Calculated properties

When CsCl-type SnTe (4 GPa) is calculated with r²SCAN, the unit-cell parameter a is 3.781 Å, the mass per unit volume is 7.565 g/cm^3, the average distance from each atom to its closest neighbor is 3.275 Å, the shortest Te–neighbor distance in the first coordination shell is 3.275 Å, the longest Te bond length in the first coordination shell is 3.275 Å and the volumetric strain is -7.644 %. Experimentally, SnTe (Fm-3m) at ambient pressure has a density of 6.44 g/cm³.

When the Ni-Co-Sn compound Ni2CoSn in F-43m is calculated with GGA-PBEsol, the unit-cell parameter a is 5.839 Å, the mass per unit volume is 9.842 g/cm^3 and the average distance from each atom to its closest neighbor is 2.528 Å.

When Cs2RbBiF6 in Fm-3m is calculated with mBJ, the computed bandgap is 6.34 eV.

When LaFeC2 (lanthanum iron carbide) in Cc is calculated with PET-OMat-S (machine-learned potential), the bulk modulus B is 135 GPa.